Task: estimate the DFT (PBEsol) result for diffusion of the pair of substitutional P and a vacancy on Cu sites along the (112)[1-10] symmetric tilt grain boundary in θ-CuAl2 (remark: not checked against measurements; the defect's lowest form includes an antisite, and might come apart; a path might leave an antisite behind; a lower path may exist).
Answer: [1-10] migration barrier 1.80 eV, [11-1] migration barrier 1.80 eV, excess migration barrier over bulk for the easiest direction 0.74 eV and migration barrier in the easiest direction minus the bulk's, plus the segregation energy 0.18 eV

Q: What does PBEsol on r²SCAN geometries give for vacancy-mediated migration of platinum in AlSc (Pm-3m, cubic) (replacing aluminum, with an aluminum-site vacancy as its partner) (remark: not checked against measurements; the whole cell distorts, so it may depend on the cell's size; an upper bound; activation energies built on it missed their lab check)?
A: The migration energy for three-dimensional diffusion is 2.72 eV and the highest saddle-point energy for solute jumps, relative to the most stable solute–vacancy pair is 2.24 eV.

Q: What does DFT (r2SCAN) give for vacancy-mediated migration of osmium in AlCTa₂ (P6₃/mmc, hexagonal) (replacing aluminum, with an aluminum-site vacancy as its partner) (remark: not checked against measurements; activation energies built on it missed their lab check)?
A: The in-plane migration barrier, (001) plane is 1.24 eV and the highest saddle-point energy for solute jumps, relative to the most stable solute–vacancy pair is 1.24 eV.

Task: estimate the DFT (PBEsol) result for diffusion of the pair of substitutional S and a vacancy on Ru sites in bulk RuAl (remark: the same calculation in r2SCAN missed its lab check; the defect's lowest form includes an antisite, and might come apart; a path might leave an antisite behind).
Answer: diffusion barrier 2.06 eV

Task: estimate the RPBE result for diffusion of the interstitial H along the coincidence interface of RuAl(110) with O-terminated α-quartz SiO2(0001) (10:6 coincidence cell, rotation angle 0°, SiO₂ strained by 1.1% and -1%) (remark: the same calculation in r2SCAN missed its lab check; an idealized interface; some host atoms leave their sites in the lowest form; not relaxed in its magnetic state; the interface was relaxed in a higher electronic state).
Answer: [001] migration barrier 1.07 eV, [1-10] migration barrier 0.92 eV, excess migration barrier over bulk for the easiest direction 0.73 eV and migration barrier in the easiest direction minus the bulk's, plus the segregation energy -0.32 eV

Task: estimate the DFT (r2SCAN) result for diffusion of interstitial indium in CoSi₂ (Fm-3m, cubic) (remark: not checked against measurements).
Answer: migration energy for three-dimensional diffusion 2.55 eV, transition-state solution energy of In, highest saddle, vs. elemental bulk In 5.93 eV, energy of the true interstitial relative to the lowest-energy configuration, in which it occupies a host site 1.44 eV and direct interstitial hopping barrier (no intermediate substitutional configuration) 3.14 eV

Task: estimate the RPBE result for diffusion of the interstitial B along the Σ3 (112)[1-10] symmetric tilt grain boundary in L12 Al3Sc (remark: not checked against measurements).
Answer: [1-10] migration barrier 1.23 eV

Q: What does RPBE give for diffusion of the interstitial H along the Σ5 (210)[001] symmetric tilt grain boundary in fluorite NiSi2 (remark: not checked against measurements)?
A: The [001] migration barrier is 0.96 eV, the [1-20] migration barrier is 1.05 eV, the excess migration barrier over bulk for the easiest direction is 0.78 eV and the migration barrier in the easiest direction minus the bulk's, plus the segregation energy is -0.44 eV.